RPBE at r²SCAN's lattice predicts that a C self-interstitial adjacent to P on the C site (C(i)–P(C)) in 4H-silicon carbide (4H host, C1-symmetric defect of net charge +1) has a C-C bond distance at the defect site of 1.485 Å.

HSE06 on r²SCAN+rVV10 geometries predicts that Be-doped tetragonal (P42/nmc) ZrO2 with Be on 3.12% of cation sites and compensating vacancies on 1.56% of O sites (no applied stress, one SQS realization with cell contents Zr31BeO63) (remark: not checked against measurements) has a calculated band-gap energy (counting any defect levels) of 5.63 eV.

r²SCAN ΔSCF gives an O atom (neighbours Ga at 1.90 Å (which has 4 O), Zn at 1.90 Å (4 O), In at 2.10 Å (6 O), In at 2.47 Å (6 O)) in a-InGaZnO (In:Ga:Zn = 1:2:1) (undefected host, quenched structure no. 3) (remark: not checked against measurements; a learned potential made the glass) an O 1s core-level shift (CLS) from the mean O binding energy in the pristine film of -0.13 eV.

RPBE//rev-vdW-DF2 predicts that the cyclo[CCHCHCHCH] surface species on ruthenium (10-15) (remark: the same calculation in rev-vdW-DF2 missed its lab check) has a formation energy with CH4(g) and H2(g) as reference states of 5.66 eV.

LAK on r²SCAN geometries gives an In atom (neighbours O at 2.05, 2.15, 2.16, 2.26, 2.26 and 2.29 Å; nearest metal Ga at 3.04 Å; 4.52 Å from the defect) at an O vacancy (charge +1; the missing O was bonded to 1 In, 1 Ga and 1 Zn; nearest metals Ga at 1.8 Å, In at 2.1 Å, Zn at 2.7 Å, Zn at 3.0 Å and Ga at 3.4 Å) in InGaZnO4 in the amorphous phase (remark: a learned potential made the glass; this form is never the stable one in HSE06) a spin-up minus spin-down s-electron count in the atomic PAW sphere of 0.002 electrons, a p spin population ρp inside the atom's PAW sphere of 0.000 electrons and a d-orbital spin population in the atom's PAW sphere of 0.000 electrons.

r²SCAN+rVV10//rev-vdW-DF2 gives the reaction H2* → 2 H* on Al/Ni-terminated NiAl(110) precovered with 7.5 Al(CH3) per nm² (surface cell area 0.94 nm²) (remark: not checked against measurements) a surface reaction energy ΔE, each adsorbate in its own cell of -0.34 eV.

B3LYP-D4/C-PCM with 12 explicit outer waters predicts that the aqueous [PtCl4(OH)2]²⁻ ion (octahedral coordination, spin singlet) has an average platinum–chlorine bond length of 2.364 Å, a mean platinum–oxygen distance for coordinated OH⁻ of 2.024 Å, a count of donated hydrogen bonds to outer-sphere water of 0.00 and a H-bond count with outer waters (solute as acceptor) of 8.

HSE06 on r²SCAN geometries predicts that an O atom (bonded to 1 In and 3 Zn; to 2 In and 2 Zn without the defect; 2.48 Å from the defect) at interstitial H (charge -1; as a hydroxyl; nearest metals Zn at 2.4 Å, Zn at 2.5 Å, Zn at 2.6 Å, Zn at 2.6 Å and Zn at 2.7 Å) in non-crystalline In-Zn oxide of metal composition In:Zn = 1:3 (remark: such values missed their lab check; a learned potential made the glass; it may ionize in a larger cell; metals trap two of the electrons, and in HSE06 such forms are almost never as stable as charge +1) has a ¹⁷O quadrupolar coupling constant C_Q of 1.95 MHz.

DFT-PBEsol predicts that HfO2 (Pca2₁) (-1% biaxially strained (011) film, homogeneous polarization reversal, O ions traversing the metal planes, Pbcm path) (remark: the same calculation in r2SCAN+rVV10 missed its lab check; real films switch at far lower fields) has an intrinsic coercive field from the maximum slope of the switching path, forward of 18.4 MV/cm and an ideal coercive field from the steepest point of the switching energy profile, backward of 18.4 MV/cm.

ωB97M-V//r²SCAN+rVV10 gives the reaction O-H* + Mo(NtBu)2(NMe2)2 → O-Mo(NtBu)2(NMe2)* + HNMe2 (Mo(NtBu)2(NMe2)2 = bis(tert-butylimido)bis(dimethylamido)molybdenum) at a full inhibitor layer of bis(dimethylamino)dimethylsilane (bound by SiMe2(NMe2)2 + H* → SiC4H12N* + C2H7N; 2.1 per nm²), less one molecule per cell, on a-SiO2 (4.1 OH/nm²) (1.45 nm² supercell) (remark: not checked against measurements; from a constrained structure, not a true saddle; one patch of a glass that a learned potential made; the reference layer relaxed to a lower form; the slab has a lower form) a TS energy relative to separated reactants of -0.66 eV and an Ea from the adsorbed state of 0.33 eV.

optB88-vdW//rev-vdW-DF2 gives Al(dmap)(CH3)2 adsorbed on Ni(111) (dmap: 1-dimethylamino-2-propoxide) (remark: the same calculation in rev-vdW-DF2 missed its lab check) an adsorption energy (negative values indicate binding) of -1.38 eV and an energy of formation from Al(s), CH4(g), H2O(g), NH3(g) and H2(g) of 2.53 eV.

DFT-HSE06 gives La on the Al site (La(Al)) in corundum (alumina) (charge +2, spin 1, about C1 symmetry, nucleus: Al with 6 O at 1.78 to 2.07 Å, 2.0 Å from the atom with the most spin, mean of 2 alike) (remark: the isotropic part lacks core polarization) a smallest-magnitude principal component of A(²⁷Al) of -5.98 MHz, a ²⁷Al principal hyperfine constant Aii (middle in magnitude) of -6.46 MHz and an aluminum-27 A-tensor principal value with the largest magnitude of -7.11 MHz.